| formula | space group | theory | result | observed |
|---|---|---|---|---|
| CuPdF4 | P21/c | r2SCAN shifted to the HSE06 gap | refractive index along the c axis at 589 nm 1.86; RI at 589 nm (along b) 1.97; index of refraction for 589 nm light polarized perpendicular to the bc-plane 2.08 | - |
| TlHCl$_{4}$ | C2/c, No. 15 | r2SCAN+rVV10 shifted to the HSE06 gap | RI at 589 nm (along b) 1.83; index of refraction at 589 nm for light polarized 39° from the c-axis 1.84; index of refraction at 589 nm along a principal axis tilted 44° from a 2.00 | - |
| C$_{4}$H$_{12}$AlF$_{5}$N$_{10}$ | Fdd2, No. 43 | r2SCAN+rVV10 shifted to the HSE06 gap | refractive index along the a axis at 589 nm 1.67; RI at 589 nm (along b) 1.71; refractive index along the c axis at 589 nm 1.52 | - |
| NaNpWO$_{4}$(SO$_{4}$) | C2, No. 5 | r2SCAN shifted to the HSE06 gap | index of refraction at 589 nm for light polarized 8° from the c-axis 1.91; refractive index at 589 nm for light polarized almost perpendicular to the bc plane 1.92; RI at 589 nm (along b) 2.00 | - |
| SrCa$_{2}$NpN$_{4}$ | Imma, No. 74 | r2SCAN shifted to the HSE06 gap | refractive index along the a axis at 589 nm 2.60; RI at 589 nm (along b) 2.80; refractive index along the c axis at 589 nm 2.74 | - |
| CsPbCuS2 | P2/c | r2SCAN+rVV10 shifted to the HSE06 gap | index of refraction for 589 nm light polarized perpendicular to the bc-plane 2.42; RI at 589 nm (along b) 2.89; refractive index along the c axis at 589 nm 2.91 | - |
| Na$_{2}$GeOsO$_{6}$ | P1, No. 1 | r2SCAN shifted to the HSE06 gap | index of refraction at 589 nm for light polarized 60° from the c-axis 2.08; index of refraction at 589 nm for light polarized 31° from the c-axis 2.19; refractive index at 589 nm for light polarized at 16° to b 2.67 | - |
| ordered CrSeI$_{0.5}$Br$_{0.5}$ | Pmm2, No. 25 | r2SCAN+rVV10 shifted to the HSE06 gap | refractive index along the a axis at 589 nm 3.27; RI at 589 nm (along b) 1.94; refractive index along the c axis at 589 nm 2.97 | - |
| CsBiCdBr6 | P312 | r2SCAN shifted to the HSE06 gap + SOC | index of refraction at 589 nm for light polarized perpendicular to the c-axis 2.07; refractive index along the c axis at 589 nm 2.03 | - |
| K2MgGeSe4 | I-42m | r2SCAN+rVV10 shifted to the HSE06 gap | index of refraction at 589 nm for light polarized perpendicular to the c-axis 2.30; refractive index along the c axis at 589 nm 2.45 | - |
| LiTlUS$_{3}$ | Cmcm, No. 63 | r2SCAN shifted to the HSE06 gap | refractive index along the a axis at 589 nm 2.63; RI at 589 nm (along b) 2.37; refractive index along the c axis at 589 nm 2.50 | - |
| KPaBr5 | C2/c | r2SCAN+rVV10 shifted to the HSE06 gap | index of refraction at 589 nm for light polarized 16° from the c-axis 1.75; RI at 589 nm (along b) 1.80; index of refraction at 589 nm along a principal axis tilted 40° from a 1.81 | - |
| CsLiHfSe$_{3}$ | Cmcm, No. 63 | r2SCAN+rVV10 shifted to the HSE06 gap | refractive index along the a axis at 589 nm 3.15; RI at 589 nm (along b) 2.53; refractive index along the c axis at 589 nm 2.93 | - |
| NaLuPo$_{2}$ | R-3m, No. 166 | r2SCAN+rVV10 shifted to the HSE06 gap | index of refraction at 589 nm for light polarized perpendicular to the c-axis 3.77; refractive index along the c axis at 589 nm 3.11 | - |
| CuAu-ordered In$_{0.5}$Al$_{0.5}$As | P-4m2, No. 115 | r2SCAN+rVV10 shifted to the HSE06 gap | index of refraction at 589 nm for light polarized perpendicular to the c-axis 3.48; refractive index along the c axis at 589 nm 3.56 | - |
| LiTlSe$_{2}$ | I-42d, No. 122 | r2SCAN+rVV10 shifted to the HSE06 gap | index of refraction at 589 nm for light polarized perpendicular to the c-axis 3.16; refractive index along the c axis at 589 nm 3.11 | - |
| humboldtine (FeC$_{2}$O$_{4}$·2H$_{2}$O) | - | r2SCAN+U+rVV10 shifted to the HSE06 gap | index of refraction at 589 nm along a principal axis tilted 3° from a 1.52; refractive index at 589 nm for light polarized nearly perpendicular to the ab plane 1.64; RI at 589 nm (along b) 1.82 | - |
| Na2Tl(CO3)(PO4) | P21/m | r2SCAN shifted to the HSE06 gap | RI at 589 nm (along b) 1.67; index of refraction at 589 nm along a principal axis tilted 4° from a 1.67; refractive index at 589 nm for light polarized nearly perpendicular to the ab plane 1.73 | - |
| Sr2MgSnS5 | Cmc21 | r2SCAN shifted to the HSE06 gap | refractive index along the a axis at 589 nm 2.48; RI at 589 nm (along b) 2.37; refractive index along the c axis at 589 nm 2.52 | - |
| Ba$_{3}$AlF$_{9}$ | Pnma, No. 62 | r2SCAN shifted to the HSE06 gap | refractive index along the a axis at 589 nm 1.51; RI at 589 nm (along b) 1.50; refractive index along the c axis at 589 nm 1.52 | - |
| CeUCl$_{6}$ | P-6, No. 174 | r2SCAN+U shifted to the HSE06 gap | index of refraction at 589 nm for light polarized perpendicular to the c-axis 1.89; refractive index along the c axis at 589 nm 1.94 | - |
| Ra$_{3}$Si$_{6}$O$_{9}$N$_{4}$ | P3, No. 143 | r2SCAN shifted to the HSE06 gap | index of refraction at 589 nm for light polarized perpendicular to the c-axis 1.78; refractive index along the c axis at 589 nm 1.77 | - |
| NaInSeS | I2$_{1}$2$_{1}$2$_{1}$, No. 24 | r2SCAN+rVV10 shifted to the HSE06 gap | refractive index along the a axis at 589 nm 2.34; RI at 589 nm (along b) 2.33; refractive index along the c axis at 589 nm 2.27 | - |
| Ca2H2(CN2) | P-3m1 | r2SCAN shifted to the HSE06 gap | index of refraction at 589 nm for light polarized perpendicular to the c-axis 1.74; refractive index along the c axis at 589 nm 2.13 | - |
| CuGaTeSe | Cc, No. 9 | r2SCAN+rVV10 shifted to the HSE06 gap | index of refraction for 589 nm light polarized perpendicular to the bc-plane 3.55; RI at 589 nm (along b) 3.60; refractive index along the c axis at 589 nm 3.72 | - |
| TiTaO4 | P21/c | r2SCAN+U shifted to the HSE06 gap | RI at 589 nm (along b) 2.33; index of refraction at 589 nm along a principal axis tilted 29° from a 2.33; index of refraction at 589 nm for light polarized 52° from the c-axis 2.55 | - |
| potassium gadolinium tungstate (KGdW$_{2}$O$_{8}$) | C2/c, No. 15 | r2SCAN shifted to the HSE06 gap | index of refraction at 589 nm for light polarized 61° from the c-axis 2.08; index of refraction at 589 nm along a principal axis tilted 20° from a 2.12; RI at 589 nm (along b) 2.12 | refractive index = 2.02 (at 800 nm) |
| CsYbI3 | Pnma | r2SCAN+rVV10 shifted to the HSE06 gap | refractive index along the a axis at 589 nm 1.88; RI at 589 nm (along b) 1.89; refractive index along the c axis at 589 nm 1.88 | - |
| LaAcO$_{2}$Te | I4mm, No. 107 | r2SCAN shifted to the HSE06 gap + SOC | index of refraction at 589 nm for light polarized perpendicular to the c-axis 2.64; refractive index along the c axis at 589 nm 2.44 | - |
| ZnGeTeO$_{6}$ | P312, No. 149 | r2SCAN shifted to the HSE06 gap | index of refraction at 589 nm for light polarized perpendicular to the c-axis 1.98; refractive index along the c axis at 589 nm 1.91 | - |
| Y$_{3}$AmV$_{4}$O$_{16}$ | C222, No. 21 | r2SCAN shifted to the HSE06 gap | refractive index along the a axis at 589 nm 2.13; RI at 589 nm (along b) 1.97; refractive index along the c axis at 589 nm 1.97 | - |
| YHSe | P-6m2, No. 187 | r2SCAN shifted to the HSE06 gap | index of refraction at 589 nm for light polarized perpendicular to the c-axis 2.92; refractive index along the c axis at 589 nm 2.93 | - |